First-principles data

## clean (0001) surface of ruthenium, reaction Ru(EtCp)(NC4H4) → Ru(EtCp)* + NC4H4* (Ru(EtCp)(NC4H4) = (ethylcyclopentadienyl)(pyrrolyl)ruthenium) at a full inhibitor layer of aniline (bound by aniline → C6H6N* + ½ H2; 1.9 per nm²), less one molecule per cell,, 1.57 nm² cell
r2SCAN+rVV10 results
dTS(Ru–N), reacting atoms: 2.82 Å
transition-state Ru···C separation, minimum of 5 reacting pairs: 2.35 Å
largest of 5 reacting Ru–C interatomic distances at the saddle point: 5.11 Å
reacting Ru–Ru distance in the transition state: 2.50 Å